{"compound": "Mo₁₂IrRh₃", "space_group": "Fm3̄, cubic", "method": "DFT (r2SCAN)", "density of states within about 0.4 eV of the Fermi level [states/eV per atom]": 1.109}
{"compound": "VTaSe₄", "space_group": "P2/c, monoclinic", "method": "hybrid DFT (HSE06)", "spin polarisation near the Fermi level [%]": 75.96, "largest spin moment on one atom [μB]": 1.942}